revPBE+D3 predicts that Sn3GeO8 (Pmmm) (+2.25% shear strain between [001] and [010]) has a strain energy per atom of -0.372 meV atom⁻¹ and a shear stress τ of 0.074 GPa.